First-principles data

Ba4Si2Te5S3 in P1, no. 1 by r2SCAN -> nearest-neighbor distance averaged over Te atoms 2.526 Å
Ga2TeS4 in C2/m, no. 12 by r2SCAN+D3(BJ) -> nearest-neighbor distance averaged over Te atoms 2.691 Å, nearest-neighbor distance averaged over S atoms 2.275 Å
B4TeSe3S4 in P1 by HSE06+D3 -> nearest-neighbor distance averaged over Te atoms 2.117 Å